GGA-PBEsol predicts that wurtzite zinc sulfide (P63mc) ([11-20] axis strained by -3.6%, remaining dimensions unchanged) has a mean nearest-neighbor separation of 2.290 angstrom, a shortest center-to-vertex distance in the S coordination polyhedron of 2.290 angstrom and a maximum distance from S to its first-shell neighbors of 2.299 angstrom. GGA-PBE predicts that tetragonal ordered Sn0.25Si0.75O2 (P-4) (cell parameters taken from GeSi3O8) has a mean nearest-neighbor separation of 1.656 angstrom and a mean Sn-site bond distance (CN = 4) of 1.934 angstrom. r²SCAN predicts that RuIr3O8 (C2/m) (+4.5% shear strain between [001] and [100]) has a mean nearest-neighbor separation of 1.959 angstrom, a shortest center-to-vertex distance in the Ir coordination polyhedron of 1.929 angstrom and a maximum distance from Ir to its first-shell neighbors of 2.023 angstrom. rev-vdW-DF2 gives SnSeTe (P3m1) (on the lattice of PtSeTe) a mean nearest-neighbor separation of 2.761 angstrom and a mean Sn-site bond distance (CN = 6) of 2.780 angstrom. GGA-PBEsol gives monoclinic ordered Sn0.5Si0.5O2 (P2) (cell parameters taken from TiSiO4) a mean nearest-neighbor separation of 1.717 angstrom and a mean Sn-site bond distance (CN = 4) of 1.940 angstrom. GGA-PBEsol predicts that PdIr3GeSi3 (Pm) (on the lattice of PdNi3GeSi3) has a mean nearest-neighbor separation of 2.346 angstrom and a mean Ir-site bond distance (CN = 10) of 2.537 angstrom. GGA-PBEsol gives monoclinic Na2H2OTe (Pm) ([010] axis strained by -3%, remaining dimensions unchanged) a mean nearest-neighbor separation of 1.655 angstrom, a shortest center-to-vertex distance in the Na coordination polyhedron of 2.294 angstrom and a maximum distance from Na to its first-shell neighbors of 2.637 angstrom. DFT-LDA predicts that an atomically thin sheet of ZrSn2S6 (cell parameters taken from ZrSn2Se6) has a mean nearest-neighbor separation of 2.564 angstrom, a separation of the outermost nuclei along the surface normal of 2.814 angstrom and a mean S-site bond distance (CN = 3) of 2.579 angstrom. GGA-PBEsol predicts that trigonal WGeC2 (P3m1) (cell parameters taken from WSiC2) has a mean nearest-neighbor separation of 1.936 angstrom and a mean Ge-site bond distance (CN = 4) of 1.920 angstrom. GGA-PBE predicts that cubic perovskite cesium strontium fluoride (cell parameters taken from CsHgF3) has a mean nearest-neighbor separation of 2.530 angstrom and a mean Sr-site bond distance (CN = 6) of 2.336 angstrom. GGA-PBEsol gives Cd3Hg2Se5 (I-4m2) (-3.6% biaxial strain in the (110) plane, other dimensions held) a mean nearest-neighbor separation of 2.580 angstrom, a shortest center-to-vertex distance in the Se coordination polyhedron of 2.575 angstrom and a maximum distance from Se to its first-shell neighbors of 2.597 angstrom. r²SCAN gives tetragonal ordered Sr0.5Ba0.5Hf0.5Ti0.5O3 (P4/mmm) (cell parameters taken from SrBaHfZrO6) a mean nearest-neighbor separation of 2.213 angstrom and a mean Ti-site bond distance (CN = 6) of 2.053 angstrom. GGA-PBE predicts that monoclinic MnCoSb2As2 (Pm) ([010], [001] shear strain component = +5.4%) has a mean nearest-neighbor separation of 2.434 angstrom, a shortest center-to-vertex distance in the Co coordination polyhedron of 2.353 angstrom and a maximum distance from Co to its first-shell neighbors of 2.600 angstrom. r²SCAN predicts that cubic Rb3BiCl6 (Fm-3m) (cell parameters taken from Cs3BiCl6) has a mean nearest-neighbor separation of 3.070 angstrom and an average first-shell bond length around the Rb site of 4.001 angstrom. GGA-PBE gives monoclinic RuNiSi2 (P21) (cell parameters taken from RuNiGe2) a mean nearest-neighbor separation of 2.403 angstrom and a mean Si-site bond distance (CN = 13) of 2.765 angstrom. GGA-PBEsol gives hexagonal ordered Na0.5Li0.5S (P63/mmc) (+3% (0001) biaxial strain, out-of-plane dimension fixed) a mean nearest-neighbor separation of 2.458 angstrom, a shortest center-to-vertex distance in the Li coordination polyhedron of 2.679 angstrom and a maximum distance from Li to its first-shell neighbors of 2.679 angstrom. r²SCAN predicts that tetragonal Nb2TaCN2 (I4mm) (cell parameters taken from Nb2VCN2) has a mean nearest-neighbor separation of 2.124 angstrom and a mean Ta-site bond distance (CN = 6) of 2.175 angstrom. GGA-PBE predicts that ZnSiO3 (Ibam) (-2.25% biaxial strain in the (001) plane, other dimensions held) has a mean nearest-neighbor separation of 1.700 angstrom, a shortest center-to-vertex distance in the O coordination polyhedron of 1.632 angstrom and a maximum distance from O to its first-shell neighbors of 1.644 angstrom. DFT-LDA predicts that rhombohedral ordered Ga0.8Al0.2P0.4As0.6 (R3m) (+1% (0001) biaxial strain, out-of-plane dimension fixed) has a mean nearest-neighbor separation of 2.397 angstrom, a shortest center-to-vertex distance in the Ga coordination polyhedron of 2.354 angstrom and a maximum distance from Ga to its first-shell neighbors of 2.437 angstrom. r²SCAN predicts that tetragonal ordered Hf0.5Zr0.25Ti0.25O2 (I-42m) ([110] axis strained by +2%, remaining dimensions unchanged) has a mean nearest-neighbor separation of 1.980 angstrom, a shortest center-to-vertex distance in the Ti coordination polyhedron of 1.853 angstrom and a maximum distance from Ti to its first-shell neighbors of 1.875 angstrom. r2SCAN+D3(BJ) predicts that trigonal ScB5N6 (P3m1) (cell parameters taken from AlB5N6) has a mean nearest-neighbor separation of 1.543 angstrom and a mean Sc-site bond distance (CN = 3) of 1.883 angstrom. GGA-PBEsol gives tetragonal ScSn2BiO6 (P4/mmm) (cell parameters taken from ScPb2BiO6) a mean nearest-neighbor separation of 2.190 angstrom and a mean Sn-site bond distance (CN = 12) of 2.938 angstrom. GGA-PBE predicts that orthorhombic AuCuSn2 (Pnnm) (+3% (100) biaxial strain, out-of-plane dimension fixed) has a mean nearest-neighbor separation of 2.755 angstrom, a shortest center-to-vertex distance in the Au coordination polyhedron of 2.664 angstrom and a maximum distance from Au to its first-shell neighbors of 2.934 angstrom. r²SCAN predicts that hexagonal cesium carbonate (P63/mcm) (cell parameters taken from Tl2CO3) has a mean nearest-neighbor separation of 1.819 angstrom and a mean Cs-site bond distance (CN = 6) of 2.881 angstrom.